{"formula": "Ge₃Si₃N₈", "sg": "C2", "case": "+2% isotropic strain within the (010) plane", "xc": "HSE06@PBE", "calculated smallest direct gap [eV]": 4.073}
{"formula": "GeSi₇", "sg": "R3m", "xc": "vdW-DF", "calculated smallest direct gap [eV]": 1.446}
{"formula": "ScInAlN3", "sg": "I4mm", "case": "+1% biaxial strain in the (001) plane", "xc": "PBEsol", "calculated smallest direct gap [eV]": 0.946}
{"formula": "Ga₂B₂N₃As", "sg": "Pmm2", "case": "at p = 8 GPa", "xc": "HSE06@PBE", "calculated smallest direct gap [eV]": 1.921}
{"formula": "C₃Si", "sg": "P3m1", "xc": "PBEsol", "calculated smallest direct gap [eV]": 3.598}
{"formula": "HfZr₃O₈", "sg": "P-4m2", "case": "under uniaxial strain of -1% in the [110] direction", "xc": "HSE06@PBE", "calculated smallest direct gap [eV]": 6.199}
{"formula": "GeSiO₄", "sg": "C2", "xc": "PBE0@PBE", "calculated smallest direct gap [eV]": 7.084}
{"formula": "MgCdZnO₃", "sg": "P-3m1", "xc": "HSE06", "calculated smallest direct gap [eV]": 2.587}
{"formula": "lisitsynite (KBSi₂O₆)", "case": "at p = 4.5 GPa", "xc": "r2SCAN", "calculated smallest direct gap [eV]": 6.627}
{"formula": "MgGeNP", "sg": "P3m1", "case": "+2% uniaxial strain along [11-20], other dimensions held", "xc": "HSE06@PBE", "calculated smallest direct gap [eV]": 2.718}
{"formula": "MgAlGaO4", "sg": "Imma", "xc": "PBEsol", "calculated smallest direct gap [eV]": 3.896}
{"formula": "fluorite calcium fluoride", "xc": "GW (G0W0@PBE)", "calculated smallest direct gap [eV]": 11.01, "lab value": "smallest direct gap 11.7 eV (fluorite, single crystal, Γ15-Γ1 interband transition, above exciton peak, reflection spectra)"}
{"formula": "InYAl4N6", "sg": "Cm", "xc": "PBEsol", "calculated smallest direct gap [eV]": 2.240}
{"formula": "SiSn", "sg": "C2/c", "xc": "PBEsol", "remark": "doubtful: the gap is so narrow that the bands may be crossed or inverted", "calculated smallest direct gap [eV]": 0.384}
{"formula": "GaScO₃", "sg": "R32", "case": "fixed GaAlO₃ cell", "xc": "PBEsol", "calculated smallest direct gap [eV]": 4.739}
{"formula": "InScO₃", "sg": "P6₃/mmc", "case": "fixed InGaO₃ cell", "xc": "HSE06", "calculated smallest direct gap [eV]": 4.681}